compound & system & theory & remark & result \\
\hline
splitting of surface-bound HCOOH into surface-bound CHOH and O on the ruthenium (0001) surface already carrying 1.9 cyclopentadienyl ligands per square nanometer & simulation cell of 1.59 nm² in the surface plane & harmonic transition-state theory on RPBE//rev-vdW-DF2 & - & log10 of the forward rate constant in s⁻¹ at 200 °C 1.8; log10 of the forward rate constant in s⁻¹ at 300 °C 3.6; log10 of the forward rate constant in s⁻¹ at 400 °C 4.9 \\
surface reaction ZrBr(a) → Zr(a) + Br(a) on Si-terminated ZrSi$_2$(021), indexed with c < a < b & - & harmonic transition-state theory on optB88-vdW//rev-vdW-DF2 & the same calculation in rev-vdW-DF2 missed its lab check on barriers & log10 of the forward rate constant in s⁻¹ at 200 °C -0.1; log10 of the forward rate constant in s⁻¹ at 300 °C 2.1; log10 of the forward rate constant in s⁻¹ at 400 °C 3.6; log10(k$_{rev}$/s⁻¹) at 300 °C, per site at unit coverages 8.1 \\
reaction Si$_3$H$_8$* → SiH$_3$SiH$_2$SiH$_2$* + H* on Ru/Si-terminated CsCl-type RuSi(110) with 2.1 trimethylenemethane (tmm) per nm² preadsorbed & 0.97 nm² cell, tmm: trimethylenemethane & harmonic transition-state theory on optB88-vdW//rev-vdW-DF2 & the same calculation in rev-vdW-DF2 missed its lab check on clean surfaces' barriers; an adsorbate has partly split; it may split as it lands & log10 of the forward rate constant in s⁻¹ at 200 °C 0.1; log10 of the forward rate constant in s⁻¹ at 300 °C 2.3; log10 of the forward rate constant in s⁻¹ at 400 °C 3.8 \\
reaction HfCp2(NH)* → HfCp2N* + H* on Hf/N-terminated HfN(100) & - & harmonic transition-state theory on r²SCAN+rVV10//rev-vdW-DF2 & the same calculation in rev-vdW-DF2 missed its lab check on barriers; an adsorbate's ring lies on the surface, and has nearly left its metal & log10 of the forward rate constant in s⁻¹ at 200 °C -5.8; log10 of the forward rate constant in s⁻¹ at 300 °C -2.5; log10 of the forward rate constant in s⁻¹ at 400 °C -0.3; log10(k$_{rev}$/s⁻¹) at 300 °C, per site at unit coverages -3.3 \\
MoF$_6$* dissociation into MoF$_5$* and F* on Si-terminated Mo$_3$Si(110) with 14.8 preadsorbed H atoms per nm² & simulation cell of 1.35 nm² in the surface plane & harmonic transition-state theory on r²SCAN+rVV10//rev-vdW-DF2 & the same calculation in rev-vdW-DF2 missed its lab check on clean surfaces' barriers; may be too fast, as any rise to the separated fragments isn't counted & log10 of the forward rate constant in s⁻¹ at 200 °C 8.9; log10 of the forward rate constant in s⁻¹ at 300 °C 9.5; log10 of the forward rate constant in s⁻¹ at 400 °C 10.0 \\
reaction Ni(acac)2* → Ni(CH3C(O)CHC(CH2)O)(acac)* + H* on Ni/Si-terminated NiSi(111) precovered with 3.9 CH3 per nm² & 1.54 nm² cell, acac: acetylacetonate & harmonic transition-state theory on optB88-vdW//rev-vdW-DF2 & the same calculation in rev-vdW-DF2 missed its lab check on clean surfaces' barriers; may be too fast, as any rise to the separated fragments isn't counted & log10 of the forward rate constant in s⁻¹ at 200 °C 2.0; log10 of the forward rate constant in s⁻¹ at 300 °C 3.8; log10 of the forward rate constant in s⁻¹ at 400 °C 5.2 \\
the reaction O3* → O2* + O* on Ir(211) precovered with 1.8 CH2CHCH2 per nm² & 1.09 nm² cell & harmonic transition-state theory on r²SCAN+rVV10//rev-vdW-DF2 & the same calculation in rev-vdW-DF2 missed its lab check on clean surfaces' barriers; a stray imaginary mode, so a lower structure may lie near; an adsorbed state may be short-lived; it may split as it lands; no saddle, as the path falls straight to the products & log10 of the forward rate constant in s⁻¹ at 200 °C 12.1; log10 of the forward rate constant in s⁻¹ at 300 °C 12.1; log10 of the forward rate constant in s⁻¹ at 400 °C 12.1 \\
the reaction Rh(EtCp)(cod)* + O* → Rh(cyclo[CCH2CH2CHCHCH2CH2CH])(EtCp)* + OH* on Rh(211) & cod: 1,5-cyclooctadiene & harmonic transition-state theory on optB88-vdW//rev-vdW-DF2 & the same calculation in rev-vdW-DF2 missed its lab check on barriers; an adsorbate's ring lies on the surface, and has nearly left its metal & log10 of the forward rate constant in site⁻¹ s⁻¹ at 200 °C and unit coverages 5.4; log10 of the forward rate constant in site⁻¹ s⁻¹ at 300 °C and unit coverages 6.7; log10 of the forward rate constant in site⁻¹ s⁻¹ at 400 °C and unit coverages 7.7; log10(k$_{rev}$/s⁻¹) at 300 °C, per site at unit coverages 0.9 \\
elementary step SiH$_4$(ads) + I(ads) → SiH$_3$(ads) + HI(ads) on tetragonal MoSi$_2$(110) (Mo/Si termination) & - & harmonic transition-state theory on r²SCAN+rVV10//rev-vdW-DF2 & the same calculation in rev-vdW-DF2 missed its lab check on barriers & log10 of the forward rate constant in site⁻¹ s⁻¹ at 200 °C and unit coverages -5.8; log10 of the forward rate constant in site⁻¹ s⁻¹ at 300 °C and unit coverages -2.6; log10 of the forward rate constant in site⁻¹ s⁻¹ at 400 °C and unit coverages -0.3; log10(k$_{rev}$/s⁻¹) at 300 °C, per site at unit coverages 8.9 \\
reaction Al(EtCp)Cl2* → Al(EtCp)Cl* + Cl* on Al-terminated NiAl(100) & - & harmonic transition-state theory on RPBE//rev-vdW-DF2 & an adsorbate's ring lies on the surface, and has nearly left its metal & log10 of the forward rate constant in s⁻¹ at 200 °C 8.2; log10 of the forward rate constant in s⁻¹ at 300 °C 8.9; log10 of the forward rate constant in s⁻¹ at 400 °C 9.3; log10(k$_{rev}$/s⁻¹) at 300 °C, per site at unit coverages 10.3 \\
AlHCl* → AlCl* + H* step on a θ-CuAl$_2$(101) slab with mixed Al/Cu termination & - & harmonic transition-state theory on r²SCAN+rVV10//rev-vdW-DF2 & the same calculation in rev-vdW-DF2 missed its lab check on barriers & log10 of the forward rate constant in s⁻¹ at 200 °C 11.1; log10 of the forward rate constant in s⁻¹ at 300 °C 11.5; log10 of the forward rate constant in s⁻¹ at 400 °C 11.7; log10(k$_{rev}$/s⁻¹) at 300 °C, per site at unit coverages 8.6 \\
MoNF$_5$* + H* → MoNF$_4$* + HF* on the Mo/N-terminated β-Mo$_2$N(001) surface & - & harmonic transition-state theory on r²SCAN+rVV10//rev-vdW-DF2 & the same calculation in rev-vdW-DF2 missed its lab check on barriers; may include the slab's own magnetism; the program warned about an electronic state; the path's real top is probably higher; only an estimate, as no saddle converged & log10 of the forward rate constant in site⁻¹ s⁻¹ at 200 °C and unit coverages -2.9; log10 of the forward rate constant in site⁻¹ s⁻¹ at 300 °C and unit coverages -0.2; log10 of the forward rate constant in site⁻¹ s⁻¹ at 400 °C and unit coverages 1.8; log10(k$_{rev}$/s⁻¹) at 300 °C, per site at unit coverages 2.1 \\
dissociation of adsorbed Co(CH$_3$N(CH$_3$)CH$_2$CHN(CH$_3$)CH$_3$) into adsorbed Co and adsorbed CH$_3$N(CH$_3$)CH$_2$CHN(CH$_3$)CH$_3$ on Co/Si-terminated CoSi$_2$(110) & - & harmonic transition-state theory on rev-vdW-DF2 & this method missed its lab check on barriers & log10 of the forward rate constant in s⁻¹ at 200 °C 10.5; log10 of the forward rate constant in s⁻¹ at 300 °C 11.0; log10 of the forward rate constant in s⁻¹ at 400 °C 11.3; log10(k$_{rev}$/s⁻¹) at 300 °C, per site at unit coverages 6.2 \\
SiHCl$_3$(ads) → SiHCl$_2$(ads) + Cl(ads) over Cl-precovered (8.5 per nm²) Co/Si-terminated CoSi(100) & simulation cell of 1.17 nm² in the surface plane & harmonic transition-state theory on RPBE//rev-vdW-DF2 & the surface itself rearranges; the saddle has no imaginary mode on a rigid slab; the layer rearranges into a higher form than its reference, and a lower one may exist; the reactant is unbound in this method, so this means little & log10 of the forward rate constant in s⁻¹ at 200 °C -35.1; log10 of the forward rate constant in s⁻¹ at 300 °C -27.1; log10 of the forward rate constant in s⁻¹ at 400 °C -21.4 \\
reaction H$_2$* → 2 H* on Al-terminated Al$_3$Ta(110) precovered with 15.8 Ta per nm² & simulation cell of 1.4 nm² in the surface plane & harmonic transition-state theory on RPBE//rev-vdW-DF2 & an adsorbed state may be short-lived; it may split as it lands & log10 of the forward rate constant in s⁻¹ at 200 °C 12.6; log10 of the forward rate constant in s⁻¹ at 300 °C 12.5; log10 of the forward rate constant in s⁻¹ at 400 °C 12.5 \\
elementary step CH$_3$Br* → CH$_3$* + Br* on the Si-terminated (210) surface of HfSi (cell with b < c < a) & - & harmonic transition-state theory on RPBE//rev-vdW-DF2 & - & log10 of the forward rate constant in s⁻¹ at 200 °C 4.6; log10 of the forward rate constant in s⁻¹ at 300 °C 6.0; log10 of the forward rate constant in s⁻¹ at 400 °C 7.0; log10(k$_{rev}$/s⁻¹) at 300 °C, per site at unit coverages -2.1; log10 of the reactive sticking coefficient at 300 °C -6.9 \\
the reaction SiCl3* → SiCl2* + Cl* on Ni-terminated δ-Ni2Si(100) (axes b < a < c) precovered with 5.7 SiCl per nm² & 1.05 nm² cell & harmonic transition-state theory on rev-vdW-DF2 & this method missed its lab check on clean surfaces' barriers; the layer rearranges into a higher form than its reference, and a lower one may exist & log10 of the forward rate constant in s⁻¹ at 200 °C 11.6; log10 of the forward rate constant in s⁻¹ at 300 °C 11.8; log10 of the forward rate constant in s⁻¹ at 400 °C 11.9; log10(k$_{rev}$/s⁻¹) at 300 °C, per site at unit coverages 7.4 \\
COH* → CO* + H* on Al/Cu-terminated η2-CuAl(001) (axes b < c < a) & - & harmonic transition-state theory on rev-vdW-DF2 & this method missed its lab check on barriers & log10 of the forward rate constant in s⁻¹ at 200 °C 6.8; log10 of the forward rate constant in s⁻¹ at 300 °C 7.9; log10 of the forward rate constant in s⁻¹ at 400 °C 8.7; log10(k$_{rev}$/s⁻¹) at 300 °C, per site at unit coverages -1.4 \\
MoOCl$_4$* + SiI$_3$* -> MoOCl$_3$* + SiClI$_3$* on Si-terminated Mo$_5$Si$_3$ (110) & - & harmonic transition-state theory on optB88-vdW//rev-vdW-DF2 & the same calculation in rev-vdW-DF2 missed its lab check on barriers; a much lower path may exist; the path's real top is probably higher; only an estimate, as no saddle converged & log10 of the forward rate constant in site⁻¹ s⁻¹ at 200 °C and unit coverages -12.1; log10 of the forward rate constant in site⁻¹ s⁻¹ at 300 °C and unit coverages -7.5; log10 of the forward rate constant in site⁻¹ s⁻¹ at 400 °C and unit coverages -4.3 \\
the reaction MoO2(acac)2* → MoO2(acac)* + acac* on Mo(110) precovered with 9.1 CO per nm² & 1.75 nm² cell, acac: acetylacetonate & harmonic transition-state theory on r²SCAN+rVV10//rev-vdW-DF2 & the same calculation in rev-vdW-DF2 missed its lab check on clean surfaces' barriers; DFT didn't follow the whole path; may be too fast, as any rise to the separated fragments isn't counted & log10 of the forward rate constant in s⁻¹ at 200 °C -2.8; log10 of the forward rate constant in s⁻¹ at 300 °C 0.1; log10 of the forward rate constant in s⁻¹ at 400 °C 2.1; log10 of the unblocked reaction probability per gas-surface encounter at 300 °C (no blocking by the layer) 0.0 \\
elementary reaction Al(CH$_3$)$_2$(ads) + ZrCl$_4$(ads) → Al(CH$_3$)$_2$Cl(ads) + ZrCl$_3$(ads) on the Al-terminated (110) surface of ZrAl$_3$ (D0_23) & - & harmonic transition-state theory on rev-vdW-DF2 & this method missed its lab check on barriers & log10 of the forward rate constant in site⁻¹ s⁻¹ at 200 °C and unit coverages 3.7; log10 of the forward rate constant in site⁻¹ s⁻¹ at 300 °C and unit coverages 5.3; log10 of the forward rate constant in site⁻¹ s⁻¹ at 400 °C and unit coverages 6.4; log10(k$_{rev}$/s⁻¹) at 300 °C, per site at unit coverages 8.9 \\
the reaction Si3H8* → SiH3SiH2* + SiH3* on Si-terminated C54-TiSi2(111) precovered with 4.4 CH3CH(CH3)O per nm² & 1.36 nm² cell & harmonic transition-state theory on r²SCAN+rVV10//rev-vdW-DF2 & the same calculation in rev-vdW-DF2 missed its lab check on clean surfaces' barriers; the surface itself rearranges; the layer rearranges into a lower form than its reference; an adsorbed state may be short-lived; it may split as it lands; the layer has a lower arrangement that the search missed; the saddle has no imaginary mode on a rigid slab; counts from the reactant's rearranged layer; the top may be too high, as its layer is in a higher form than the reactant's; the search may have missed a lower arrangement of the layer & log10 of the forward rate constant in s⁻¹ at 200 °C -14.9; log10 of the forward rate constant in s⁻¹ at 300 °C -10.8; log10 of the forward rate constant in s⁻¹ at 400 °C -8.0 \\
SiH$_3$N(CH$_3$)$_2$* → SiH$_2$N(CH$_3$)$_2$* + H* on Br-precovered, Si-terminated tetragonal WSi$_2$(112) (6.4 Br/nm²) & simulation cell of 1.24 nm² in the surface plane & harmonic transition-state theory on optB88-vdW//rev-vdW-DF2 & the same calculation in rev-vdW-DF2 missed its lab check on clean surfaces' barriers; the surface itself rearranges; the layer has a lower arrangement that the search missed; the layer rearranges into a higher form than its reference, and a lower one may exist; DFT didn't follow the whole path; may be too fast, as any rise to the separated fragments isn't counted & log10 of the forward rate constant in s⁻¹ at 200 °C -2.7; log10 of the forward rate constant in s⁻¹ at 300 °C -0.5; log10 of the forward rate constant in s⁻¹ at 400 °C 1.0 \\
formation of AlCl₂* and Cl* from AlCl₃* on the Al/Ir-terminated IrAl(110) slab with Al preadsorbed at an areal density of 3.9 nm⁻² & 1.02 nm² of surface per periodic cell & harmonic transition-state theory on optB88-vdW//rev-vdW-DF2 & the same calculation in rev-vdW-DF2 missed its lab check on clean surfaces' barriers; it may split as it lands; may be too fast, as any rise to the separated fragments isn't counted & log10 of the forward rate constant in s⁻¹ at 200 °C 5.5; log10 of the forward rate constant in s⁻¹ at 300 °C 6.8; log10 of the forward rate constant in s⁻¹ at 400 °C 7.7 \\